{"formula": "Cu2CdIn2Se5", "sg": "Cm", "xc": "the study of doping limits (r²SCAN+rVV10, against HSE06's band edges)", "n-type dopability limit below the conduction-band minimum (CBM) [eV]": -0.13, "EF − EV at the p-type doping limit [eV]": 0.04}